* LiPt2Al (I4/mmm): r2SCAN meta-GGA interband imaginary permittivity ε″ at 0.5 eV 12, interband imaginary permittivity ε″ at 0.75 eV 18, interband imaginary permittivity ε″ at 1 eV 21, interband imaginary permittivity ε″ at 1.25 eV 23, interband imaginary permittivity ε″ at 1.5 eV 22, interband imaginary permittivity ε″ at 2 eV 16